First-principles data

bare C54-phase TiSi2(001), acetylacetone (enol) adsorbed, 1.57 nm² supercell, gas pressure 10 Pa; transition-state theory on optB88-vdW//r2SCAN+rVV10 (remark: not checked against measurements; the slab has a lower form); log10 of the equilibrium fractional coverage of the molecular (non-dissociated) precursor state at 250 °C, ignoring its reactions 0.0
rock salt Ga0.75Sc0.25N with Al on 33.3% of the cation sites, stress-free, one quasi-random Ga20Al16Sc12N48 cell; HSE06 on r2SCAN+rVV10 geometries (remark: not checked against measurements); ΔE_VBM with respect to the wurtzite phase (aligned at anion sites) 0.73 eV; CBM relative to wurtzite CBM (aligned at the anions) -0.24 eV
SiClN(CH3)2 adsorbed on Si-terminated MnP-type RhSi(011) (axes b < a < c); rev-vdW-DF2; shortest adsorbate-to-substrate N–Si bond distance 1.97 Å; shortest adsorbate-to-substrate Si–Rh bond distance 2.32 Å; nearest-neighbour distance from adsorbate Si to surface Si 2.82 Å; C–N bond length in the adsorbate 1.49 Å; N–Si bond length in the adsorbate 1.92 Å; Si–Cl bond length in the adsorbate 2.10 Å
sandwich of non-crystalline ZrO2 between TiN(001) slabs (oxygen content raised by 5.2 atoms per nm²), Ti atom (bonded to 6 N at 2.07 to 2.16 Å; 4.3 Å into the electrode from the electrode's outer plane) in a stack; LAK ΔSCF on r2SCAN geometries (remark: atoms' shifts narrowly missed their lab check; one small model of the interface); Ti 2p3/2 core-level binding energy referenced to EF and calibrated against one experimental peak 454.95 eV; Ti 2p binding energy shift relative to the average peak position in the electrode interior -0.01 eV
C2H6(a) → C2H5(a) + H(a) on the Al-terminated (001) face of θ-CuAl2; rev-vdW-DF2 (remark: not checked against measurements); ΔrE for separately adsorbed species 0.25 eV
the third transition state in the aqueous cleavage of the Si-O bond of SiF3-OSi(OH)3 (a cluster model of SiO2) by OH⁻ with N(CH3)4⁺, 3 further explicit waters, etchant at 1 mol/L, its parts already together, associative path; at this point: 3 H transfers; B3LYP-D4/C-PCM; Si-O bond distance (bond to the leaving group) 1.829 Å; magnitude of the imaginary vibrational frequency 456 cm^-1
amorphous indium gallium oxide (In:Ga = 1:2 in atomic ratio) with interstitial oxygen, electron chemical potential at the CBM, ½O2 as the reservoir; DD-PBE0 (remark: a learned potential made the glass; not checked against measurements, and a related check on crystals missed); formation energy standard deviation among defect sites, charge 0 0.29 eV; formation energy standard deviation among defect sites, charge -2 0.34 eV
bare Ru(0001) as against amorphous HfO2 with 6.7 × 10¹⁴ OH/cm², initial uptake of HfCl4 after the inhibitor (dimethylamino)trimethylsilane (100 Pa; a full layer wherever it stays), under 10 Pa of precursor; transition-state theory on r2SCAN+rVV10 (no better than guessing on published processes) (remark: this method missed its lab check on sticking probabilities; first steps on ideal surfaces, not a film's selectivity; one patch of a glass that a learned potential made; the limits are for a further step that takes 1 s or no time; this approach missed its lab check on selectivity; uptake on HfO2 may be too high; uptake on Ru(0001) is rough); lower limit of log10 r_uptake(Ru(0001)) − log10 r_uptake(HfO2) at 150 °C -6.1; lower limit of log10 r_uptake(Ru(0001)) − log10 r_uptake(HfO2) at 250 °C -5.6; maximum log10 ratio of uptake rates, Ru(0001) over HfO2, at 150 °C (upper bound) -4.8; maximum log10 ratio of uptake rates, Ru(0001) over HfO2, at 250 °C (upper bound) -2.6
amorphous-phase InGaZnO4, interstitial H (charge 0; as H on metal; nearest metals Zn at 1.8 Å, Zn at 2.4 Å, Ga at 2.4 Å, In at 2.5 Å and In at 2.9 Å); HSE06 on r2SCAN geometries (remark: not checked against measurements; a learned potential made the glass; this form is never the stable one in HSE06); RMS field spread σB of the whole In, Ga and H EPR hyperfine pattern about its center of gravity 21.0 mT; square root of the second central moment of the full EPR spectrum due to In, Ga and H hyperfine interactions without the nucleus contributing most 10.8 mT; spin participation ratio (as a fraction of a cell of about 170 atoms) 0.033
the reaction SiOH* → OH* + Si* on Mo(321); optB88-vdW//rev-vdW-DF2 (remark: the same calculation in rev-vdW-DF2 missed its lab check); activation energy (Ea) relative to the adsorbed reactant state 0.11 eV
pristine ruthenium (0001) substrate, surface Ru atom (bonded to 9 Ru, and to Ga and Cl of the adsorbate; 0.1 Å above the adsorbate-free surface's top heavy atom; one of 3 alike) beside intact adsorbed GaCl3, θ = 0.99 nm⁻²; r2SCAN on r2SCAN+rVV10 geometries (remark: at best metastable, as a reacted form is lower); Bader charge on Ru in the ground state -0.01 e; final-state partial charge on Ru from Bader analysis, including the charge of the core hole -0.28 e
Fe2P-type Pt2Ge (P-62m, #189), r2SCAN-relaxed structure; r2SCAN meta-GGA; resistivity–mean free path product for transport along a, constant-λ approximation 26.4 ×10⁻¹⁶ Ω m²; ρλ along the c axis at constant λ 14.4 ×10⁻¹⁶ Ω m²; ρ·λ (constant-MFP model, with ρ taken as 3/Tr σ) 20.7 ×10⁻¹⁶ Ω m²